DFT results

When lutetium and tantalum co-doped Hf0.5Zr0.5O2, monoclinic P21/c polymorph, 6.25% and 6.25% of cation sites respectively (fully relaxed Hf14Zr14Lu2Ta2O64 supercell, one special quasi-random structure) is calculated with r2SCAN+rVV10, the mean static k value at fixed strain is 18.8, the minimum principal value of the static relative permittivity tensor at fixed strain is 15.3, the intermediate principal value of the clamped static dielectric tensor is 19.8 and the largest principal static dielectric constant at fixed strain is 21.4.
We ran r2SCAN+rVV10 on (Be + F)-doped rutile TiO2 (16-f.u. cell, 1 Ti replaced with Be, 2 O replaced with F) (most stable configuration found, cell and ions fully relaxed, P1 symmetry, ideal rutile axes (a ≤ b)) (remark: this method missed its lab check; the rutile cell is partly reconstructed; the rutile cell can't hold a distortion that may lower it; undoped rutile TiO2 comes out much too soft) and found that its soft-mode frequency along the a axis is 78 1/cm, its soft TO mode frequency for E ∥ b is 91 1/cm, its soft-mode frequency along the c axis is 90 1/cm, its Δε_soft/ε_ion along a is 0.26, its relative contribution of the soft mode to the lattice dielectric constant along b is 0.22 and its fraction of the c-axis ionic permittivity due to the soft mode is 0.12.
We ran r²SCAN on a Ga atom (bonded to 5 O; 3.28 Å from the defect) at an O vacancy holding one H (charge -1; as H on metal; the missing O was bonded to 3 In and 1 Zn; nearest metals Zn at 1.5 Å, Zn at 1.7 Å, Zn at 1.8 Å, Zn at 2.4 Å and Zn at 3.2 Å) in amorphous form of InGaZnO4 (remark: not checked against measurements; a learned potential made the glass; metals trap two of the electrons, and in HSE06 such forms are almost never as stable as charge +1; includes a lasting rearrangement of the glass; without the cell's charged background, about 0.2 eV higher per unit of positive charge; with the core hole its sign may differ) and found that its initial-state Ga 1s core-level binding energy shift relative to the Ga average in the defect-free film is 0.00 eV and its initial-state gallium 1s core-electron binding energy minus that of the same atom without the defect is 0.09 eV.
We ran LAK on hexagonal ZrRuAs (P-62m, hexagonal) (cell and coordinates from the r²SCAN meta-GGA) and found that its ρ₀λ product along a (constant mean free path approximation) is 32.8 ×10⁻¹⁶ Ω m², its (ρ₀λ)_c, constant mean free path is 8.06 ×10⁻¹⁶ Ω m² and its resistivity times electron mean free path (same λ for all states, from the directional mean of the conductivity) is 16.2 ×10⁻¹⁶ Ω m².
We ran RPBE on S substituting for Co at the Σ5 (310)[001] symmetric tilt grain boundary in fluorite CoSi2 (one solute atom per 0.89 nm²) (remark: not checked against measurements; a lower, rearranged form isn't counted; the host has moments that may be an artifact; the fracture surfaces are metastable) and found that its ΔW_sep per solute atom (Rice-Wang), solute at the most stable site of either fracture surface, negative for embrittlement is -3.10 eV.
When Pt on Mo's site in Mo (Im-3m) is calculated with GGA-PBEsol (remark: this method missed its lab check), the Ω_rel is -0.3 Å3, the dE_f/dε for biaxial strain in the (110) plane, tension positive is 6 meV/% and the ∂E_form/∂ε for [100] uniaxial loading with free lateral relaxation, tensile strain positive is 3 meV/%.
When Lu3Ge4 (Cmcm) (r2SCAN structure, axes a < b < c) is calculated with r2SCAN + spin-orbit coupling + Boltzmann transport with a constant mean free path (remark: the same calculation in r2SCAN missed its lab check), the weak-field ordinary Hall coefficient at 295 K with the magnetic field along the a axis is 1.50 ×10⁻¹⁰ m³/C, the ordinary Hall coefficient R0 at 295 K in a weak field parallel to b (negative for electron-like carriers) is 10.5 ×10⁻¹⁰ m³/C, the low-field ordinary RH (295 K, H ∥ c) is 6.07 ×10⁻¹⁰ m³/C and the ordinary Hall effect (OHE) coefficient averaged over orientations at 295 K (weak field, negative for electrons) is 6.02 ×10⁻¹⁰ m³/C.
We ran HSE06-D3//r2SCAN+rVV10 on CoCp(CO)2 adsorbed on a free monolayer of MoS2 (coverage 0.72 per nm², intact) (remark: not checked against measurements) and found that its adsorption energy, defined as E(adsorbate/surface) − E(surface) − E(free adsorbate) is -0.72 eV.
We ran r2SCAN+rVV10 on an inhibitor layer of 1,2,4-triazole (bound by triazole + OH* → C2H2N3* + H2O) on amorphous HfO2 with 6.7 OH per nm² (1.19 nm² cell, 0.8 molecules per nm²) (remark: one patch of a glass that a learned potential made) and found that its vacuum-aligned highest occupied level of the slab is -6.25 eV and its slab CBM vs. vacuum is -1.99 eV.
When Zn in an interstitial position (Zn_{i}) in CuAu-I GaAlAs2 (chemically ordered alloy) is calculated with r²SCAN (remark: the spin is unsure; a lower state may be missing), the unpaired-spin count for q = +2 is 0.0, the unpaired-spin count for q = +1 is 1, the unpaired-spin count for q = 0 is 0.0 and the local magnetic moment on the Zn atom in charge state +1, within its PAW sphere is 0.16 μB.
We ran r2SCAN+rVV10 on the short-circuited TaC(111)/Pca2_1-HfO2(001)/TaC(111) heterostructure with each electrode terminated by its C plane (8 cation planes thick, rock-salt TaC strained to fit the film, single domain, polarization counted from cubic fluorite, planes counted from the interface that the polarization points away from) (remark: not checked against measurements; an electrode reconstructed; an interface reacted) and found that its out-of-plane polar offset Δz(cation–anion) at cation plane 2 is 0.31 Å, its out-of-plane polar offset Δz(cation–anion) at cation plane 3 is 0.33 Å, its out-of-plane polar offset Δz(cation–anion) at cation plane 4 is 0.33 Å, its out-of-plane polar offset Δz(cation–anion) at cation plane 5 is 0.34 Å, its out-of-plane polar offset Δz(cation–anion) at cation plane 6 is 0.34 Å and its out-of-plane polar offset Δz(cation–anion) at cation plane 7 is 0.35 Å.
We ran scalar-relativistic MP2 on an isolated pair of neutral H and Y atoms (lowest electronic state found, relative to the separate atoms) (remark: not checked against measurements) and found that its interaction energy at a separation of 1.2 Å is 2.450 eV, its interaction energy at a separation of 1.3 Å is 0.559 eV, its interaction energy at a separation of 1.4 Å is -0.761 eV and its interaction energy at a separation of 1.5 Å is -1.663 eV.
When Pca2₁ ZrO2 (biaxial strain -2% in the (111) film plane, domain-wall-free switching through Pbcm with oxygen anions penetrating the cation planes) is calculated with r2SCAN+rVV10, the cell volume per cation at the saddle point is 32.53 Å3 and the calculated energy band gap (at the transition state) is 4.5 eV.
When a surface Al atom (bonded to 3 O, and to Cl of the adsorbate; 0.4 Å above the adsorbate-free surface's top heavy atom) beside reacted BCl3 (split into BCl2 (on Al and O) and Cl (on Al)) on Al2O3(0001) (α phase, clean surface) (surface coverage 0.73 nm⁻²) is calculated with r2SCAN ΔSCF on r2SCAN+rVV10 geometries (remark: its lab check passed, but had no case like this; other products may be lower), the Al 2p3/2 BE shift from the substrate signal is 0.77 eV, the Al 2p3/2 XPS shift due to initial-state effects, measured from the substrate's own peak is 0.48 eV and the Al 2p3/2 final-state shift vs. the substrate line is 0.29 eV.
We ran HSE06 ΔSCF on r2SCAN geometries on the Si-In pair (Si_{i}–In_{Si}) in diamond cubic silicon (charge +1, atom: In with 5 Si at 2.42 to 2.72 Å, part of the defect) (remark: such values missed their lab check, which had only other elements; one k-point can split like atoms by about 0.3 eV) and found that its ΔEB(In 3d) relative to In_Si (q = -1) is 1.68 eV.
We ran scalar-relativistic LDA on a two-atom system of uncharged In and La in free space (collision: head-on, energy: CM frame, electronic state: lowest found) (remark: not checked against measurements) and found that its distance of closest approach r0 at E = 1 eV is 2.194 Å, its distance of closest approach r0 at E = 3 eV is 2.068 Å, its distance of closest approach r0 at E = 10 eV is 1.843 Å, its distance of closest approach r0 at E = 30 eV is 1.578 Å, its distance of closest approach r0 at E = 100 eV is 1.256 Å and its distance of closest approach r0 at E = 300 eV is 0.993 Å.